Calculated properties

r²SCAN predicts that CuSrGe (I41md) has a C_abs/V of a small sphere in water (400–700 nm) of 32 μm²/μm³ and a C_abs/V of a small sphere in water (700–1350 nm) of 7.5 μm²/μm³.

r²SCAN predicts that BiAg5Ca6 (Immm) has a C_abs/V of a small sphere in water (400–700 nm) of 33 μm²/μm³ and a C_abs/V of a small sphere in water (700–1350 nm) of 7.8 μm²/μm³.

r²SCAN predicts that CaPd9Sb2 (P4/mmm) has a C_abs/V of a small sphere in water (400–700 nm) of 15 μm²/μm³ and a C_abs/V of a small sphere in water (700–1350 nm) of 3.6 μm²/μm³.

r²SCAN predicts that CuIr5Y6 (Immm) has a C_abs/V of a small sphere in water (400–700 nm) of 24 μm²/μm³ and a C_abs/V of a small sphere in water (700–1350 nm) of 4.7 μm²/μm³.

r²SCAN predicts that Ni4As (I4/m) has a C_abs/V of a small sphere in water (400–700 nm) of 20 μm²/μm³ and a C_abs/V of a small sphere in water (700–1350 nm) of 5.1 μm²/μm³.

r²SCAN gives Ti2IrPd (P4/mmm) a C_abs/V of a small sphere in water (400–700 nm) of 13 μm²/μm³ and a C_abs/V of a small sphere in water (700–1350 nm) of 4.5 μm²/μm³.

r2SCAN+rVV10 predicts that Y8As3PSe3 (R-3m) has a C_abs/V of a small sphere in water (400–700 nm) of 15 μm²/μm³ and a C_abs/V of a small sphere in water (700–1350 nm) of 17 μm²/μm³.

r²SCAN gives SnCu2Pd5 (I4/mmm) a C_abs/V of a small sphere in water (400–700 nm) of 20 μm²/μm³ and a C_abs/V of a small sphere in water (700–1350 nm) of 4.1 μm²/μm³.

r²SCAN predicts that SnMnMo2N (P4/mmm) has a C_abs/V of a small sphere in water (400–700 nm) of 15 μm²/μm³ and a C_abs/V of a small sphere in water (700–1350 nm) of 4.5 μm²/μm³.

r²SCAN predicts that InMgBa (P4/nmm) has a C_abs/V of a small sphere in water (400–700 nm) of 20 μm²/μm³ and a C_abs/V of a small sphere in water (700–1350 nm) of 6.6 μm²/μm³.

r²SCAN predicts that Sc5AgAl4 (P4/mmm) has a C_abs/V of a small sphere in water (400–700 nm) of 16 μm²/μm³ and a C_abs/V of a small sphere in water (700–1350 nm) of 4.3 μm²/μm³.

r²SCAN gives Sn3Au4 (I-43d) a C_abs/V of a small sphere in water (400–700 nm) of 8.2 μm²/μm³ and a C_abs/V of a small sphere in water (700–1350 nm) of 1.9 μm²/μm³.

r²SCAN predicts that AlZn2MgBa (I-4m2) has a C_abs/V of a small sphere in water (400–700 nm) of 17 μm²/μm³ and a C_abs/V of a small sphere in water (700–1350 nm) of 5.8 μm²/μm³.

r²SCAN predicts that Al2PtNi (P4/mmm) has a C_abs/V of a small sphere in water (400–700 nm) of 21 μm²/μm³ and a C_abs/V of a small sphere in water (700–1350 nm) of 7.2 μm²/μm³.

r²SCAN gives Sc8BiS4 (I4/m) a C_abs/V of a small sphere in water (400–700 nm) of 23 μm²/μm³ and a C_abs/V of a small sphere in water (700–1350 nm) of 6.8 μm²/μm³.

r²SCAN predicts that PtCo2Fe (I-4m2) has a C_abs/V of a small sphere in water (400–700 nm) of 12 μm²/μm³ and a C_abs/V of a small sphere in water (700–1350 nm) of 4.6 μm²/μm³.